Calculated properties

r2SCAN predicts that Rh2Te3 [#148] has a density ρ of 8.37 g cm⁻³, an energy above the convex hull of competing phases of 11 meV atom⁻¹, a cohesion energy of 3.97 eV per atom and a DOS(E_F) of 0.43 per eV per atom. PET-OMat, by heating in classical dynamics predicts that B2 CuZr (temperature: 1200) has a temperature of the first symmetry change of the time-averaged structure in molecular dynamics with a universal interatomic potential of 112 K. r2SCAN+rVV10 gives cubic potassium hexabromotellurate a formation energy of -1.13 eV per atom. r2SCAN+rVV10 predicts that TcP2 [Pnnm] has a current spin polarisation (positive for majority spin) of 0.0 %, a r.m.s. velocity on the Fermi surface of 3.57 10⁵ m/s, a smallest unscreened plasma frequency for any polarisation direction of 1.94 eV, a product of bulk resistivity and electron mean free path of 16.2 10⁻¹⁶ Ω m², a resistivity–mean free path product along the most favorable axis of 11.0 10⁻¹⁶ Ω m² and a ρλ along the worst axis of 38.1 10⁻¹⁶ Ω m². r2SCAN gives D022 TiAl3 [I4/mmm] a photon-energy span of the hyperbolic band of 0.00 eV, a C*_ab of 6, a lightness L* of 79, a redness (a*) of -5, a colour coordinate b* of 2 and a minimum plasma energy over polarizations of 4.14 eV. PBEsol, harmonic gives Al6Fe2NaSi3 [#191] (element: Si) a minimum PBEsol ω_opt at Γ (< 0 if imaginary) of 98 cm^-1, an ω_max(Γ) (PBEsol, no NAC) of 493 cm^-1, a minimum phonon wavenumber over wave vectors that double the unit cell (DFT-PBEsol, negative when imaginary) of 76 cm^-1, a largest imaginary phonon frequency from PBEsol (shown as negative, 0 if none) of 0 cm^-1, a maximum phonon frequency (PBEsol) of 504 cm^-1 and an average phonon frequency (PBEsol) of 253 cm^-1. r2SCAN gives 2H-CuYO2 [#194] (temperature: 300) a lattice thermal conductivity along the most conductive direction at 300 K (BTE, r2SCAN) of 26.60 W/mK, an isotopically pure average lattice thermal conductivity at 300 K (r2SCAN, BTE) of 22.34 W/mK, a four-phonon (4ph) share of scattering among the phonons responsible for heat transport at 300 K from the Peierls–Boltzmann equation in r2SCAN of 13 % and a phonon MFP at 50% of cumulative κ_L at 300 K from the Boltzmann transport equation with r2SCAN of 187.9 nm. r2SCAN gives barium hexafluorozirconate (BaZrF6) [#67] a low-frequency dielectric constant of 10.5. r2SCAN+D4 gives zirconium ditelluride (ZrTe2) [#186] a V/N of 32.2 Å³ per atom. HSE06 gives PbBaBr2F2 [#99] a computed energy gap of 4.31 eV. r2SCAN+rVV10 gives ordered La3In0.5Ga0.5 [#123] (remark: the magnetic order is undecided) a maximum local magnetic moment of 0.12 Bohr magnetons, a J_s of 0.04 T, an absolute spin polarisation at the Fermi level of 11 % and a lowest energy among non-FM spin configurations, referenced to FM of 1 meV per magnetic atom. r2SCAN predicts that YAsS [#12] has a V/N of 20.8 Å³ per atom.